Simulation summary

We ran r²SCAN+rVV10 on a lone Cs atom on free-standing graphene with a V3 trivacancy (at its adsorption site) and found that its Bader partial charge of cesium is 0.88 e, its Hirshfeld atomic spin moment, Cs is 0.04 Bohr magnetons, its total spin magnetic moment is 1 Bohr magnetons and its minimum Cs–C distance is 3.10 Å.
We ran r2SCAN on cesium interstitial in methylated silica glass (SiCOH) with two methyls per three silicon atoms (defect charge +1, ensemble average over cells) (remark: the glass is a bond-switching model) and found that its QTAIM charge of Cs at the transition state of migration is 0.93 e, its total spin magnetic moment at the top of the migration barrier is 0 Bohr magnetons, its d<sub>NN</sub>(Cs) at the migration transition state is 2.87 Å and its deformation energy of the glass at the diffusion transition state is 0.68 eV.